Calculated properties

Task: estimate the a collision-limit estimate on r2SCAN-D4//PBE0-D3(BJ) result for the gas-phase reaction MoCl5(OH) → MoCl5 + OH (remark: not checked against measurements).
Answer: log10 of an upper bound on the high-pressure rate constant in s⁻¹ (200 °C) -6.5, log10 of an upper bound on the high-pressure rate constant in s⁻¹ (300 °C) -2.3 and log10 of an upper bound on the high-pressure rate constant in s⁻¹ (400 °C) 0.6

Q: What does a collision-limit estimate on ωB97M(2)//PBE0-D3(BJ) give for the gas-phase reaction BiI3 → BiI2 + I (remark: not checked against measurements)?
A: The log10 of an upper bound on the high-pressure rate constant in s⁻¹ (200 °C) is -3.2, the log10 of an upper bound on the high-pressure rate constant in s⁻¹ (300 °C) is 0.4 and the log10 of an upper bound on the high-pressure rate constant in s⁻¹ (400 °C) is 2.8.

Task: estimate the a collision-limit estimate on ωB97M(2)//PBE0-D3(BJ) result for the gas-phase reaction SnCl3(NEtMe) → SnCl3 + NEtMe (remark: not checked against measurements).
Answer: log10 of an upper bound on the high-pressure rate constant in s⁻¹ (200 °C) -8.6, log10 of an upper bound on the high-pressure rate constant in s⁻¹ (300 °C) -3.7 and log10 of an upper bound on the high-pressure rate constant in s⁻¹ (400 °C) -0.2

Q: What does a collision-limit estimate on PBE0-D3(BJ) give for the gas-phase reaction AgCl(OH2) → AgCl + H2O (remark: not checked against measurements)?
A: The log10 of an upper bound on the high-pressure rate constant in s⁻¹ (200 °C) is 8.4, the log10 of an upper bound on the high-pressure rate constant in s⁻¹ (300 °C) is 9.8 and the log10 of an upper bound on the high-pressure rate constant in s⁻¹ (400 °C) is 10.7.

Task: estimate the a collision-limit estimate on CCSD(T)//PBE0-D3(BJ) result for the gas-phase reaction AsH2(SiMe3) → AsH2 + SiMe3 (remark: not checked against measurements).
Answer: log10 of an upper bound on the high-pressure rate constant in s⁻¹ (200 °C) -13.9, log10 of an upper bound on the high-pressure rate constant in s⁻¹ (300 °C) -8.3 and log10 of an upper bound on the high-pressure rate constant in s⁻¹ (400 °C) -4.5

Q: What does a collision-limit estimate on ωB97M-V//PBE0-D3(BJ) give for the gas-phase reaction SiMe(NMe2)3 → SiMe(NMe2)2 + NMe2 (remark: not checked against measurements)?
A: The log10 of an upper bound on the high-pressure rate constant in s⁻¹ (200 °C) is -25.2, the log10 of an upper bound on the high-pressure rate constant in s⁻¹ (300 °C) is -17.2 and the log10 of an upper bound on the high-pressure rate constant in s⁻¹ (400 °C) is -11.6.

Task: estimate the a collision-limit estimate on PBE0-D3(BJ) result for the gas-phase reaction AuCl(NMe3) → AuCl + NMe3 (remark: not checked against measurements).
Answer: log10 of an upper bound on the high-pressure rate constant in s⁻¹ (200 °C) -3.7, log10 of an upper bound on the high-pressure rate constant in s⁻¹ (300 °C) 0.1 and log10 of an upper bound on the high-pressure rate constant in s⁻¹ (400 °C) 2.8

Task: estimate the a collision-limit estimate on ωB97M(2)//PBE0-D3(BJ) result for the gas-phase reaction PF2 → PF + F (remark: not checked against measurements).
Answer: log10 of an upper bound on the high-pressure rate constant in s⁻¹ (200 °C) -38.2, log10 of an upper bound on the high-pressure rate constant in s⁻¹ (300 °C) -28.7 and log10 of an upper bound on the high-pressure rate constant in s⁻¹ (400 °C) -22.0